First-principles data

compound & space group & case & theory & result \\
\hline
CoAuSe2 & P6_3/mmc & - & r²SCAN & principal EFG component V_zz at the Au site -40.9 ×10²¹ V/m²; Au-site field-gradient asymmetry parameter 0.00 \\
GaVF6 & R-3 & - & r2SCAN + spin-orbit coupling & magnetocrystalline anisotropy constant -0.24 MJ/m³; MAE -0.14 meV per magnetic atom \\
Ba2SrO3 & Immm & chromium atom occupying a strontium lattice site & r2SCAN with HSE06 band edges & (4+/3+) level relative to the valence band maximum 0.17 eV \\
Ca2MnPtO6 & C2/m & - & r2SCAN + spin-orbit coupling & Mn orbital magnetic moment (spin quantization axis along [−0.18 1 0.67]) 0.014 μB; Mn orbital magnetic moment (spin quantization axis along [0.15 1 −0.91]) 0.014 μB \\